- Nb2Ni (space group I4/mcm): PBEsol D(E) averaged from about 0.2 eV below to about 0.2 eV above E_F 1.183 states/eV per atom, G_VRH 65.49 GPa, Hill Young's modulus E_H 177.8 GPa, elastic stiffness c11 296.9 GPa, elastic stiffness c12 180.9 GPa, elastic stiffness c13 146.3 GPa
- V4W (space group R-3m): LDA D(E) averaged from about 0.2 eV below to about 0.2 eV above E_F 1.341 states/eV per atom
- 1T-PtSe2 (space group P-3m1), +2.25% shear strain between [11-20] and [0001]: rVV10 D(E) averaged from about 0.2 eV below to about 0.2 eV above E_F 0.265 states/eV per atom, mean Fermi speed 3.954 10⁵ m/s, strain energy E_s 0.931 meV atom⁻¹, shear stress 0.602 GPa
- zinc silicon diarsenide (ZnSiAs2) (space group R3m), +2% (11-20) biaxial strain: r2SCAN D(E) averaged from about 0.2 eV below to about 0.2 eV above E_F 0.111 states/eV per atom, strain energy E_s 6.561 meV atom⁻¹, avg. in-plane stress (+ = tension) 2.414 GPa
- Bi2Zr3 (space group R-3m): LDA D(E) averaged from about 0.2 eV below to about 0.2 eV above E_F 0.673 states/eV per atom
- B2GaO6Sr (space group R-3), +1% (0001) biaxial strain, out-of-plane dimension fixed: r2SCAN D(E) averaged from about 0.2 eV below to about 0.2 eV above E_F 0.746 states/eV per atom, strain energy E_s 2.348 meV atom⁻¹, avg. in-plane stress (+ = tension) 3.048 GPa
- Nb5Ta (space group Cmmm): PBEsol+SOC D(E) averaged from about 0.2 eV below to about 0.2 eV above E_F 1.492 states/eV per atom
- BaSe3Y2 (space group P-3m1), at the lattice parameters of BaLa2Se3: HSE06 D(E) averaged from about 0.2 eV below to about 0.2 eV above E_F 0.386 states/eV per atom
- Al4LaY (space group F-43m): WC D(E) averaged from about 0.2 eV below to about 0.2 eV above E_F 0.704 states/eV per atom
- GaSi2Y (space group P4/mmm): PBEsol D(E) averaged from about 0.2 eV below to about 0.2 eV above E_F 0.381 states/eV per atom, G_VRH 43.26 GPa, Hill Young's modulus E_H 111.4 GPa, elastic stiffness c11 131.8 GPa, elastic stiffness c12 62.03 GPa, elastic stiffness c13 69.00 GPa
- InLaSi (space group P6_3/mmc): MVS D(E) averaged from about 0.2 eV below to about 0.2 eV above E_F 0.205 states/eV per atom
- AlHfNSc2 (space group P4/mmm), at the lattice parameters of Sc2TiAlN: LDA+SOC D(E) averaged from about 0.2 eV below to about 0.2 eV above E_F 0.514 states/eV per atom